Calculated properties

| Crystal | Case | Functional | H–Cl distance (bond formed in the reaction) [angstrom] | Mayer bond order for the hydrogen–chlorine bond established in the course of the reaction |
|---|---|---|---|---|
| prereaction complex for gas-phase formation of Nb(OH)3Cl2 and HCl from Nb(OH)2Cl3 and H2O by protonolysis | S = 0 | ωB97X-D3(BJ) | 2.68 | 0.00 |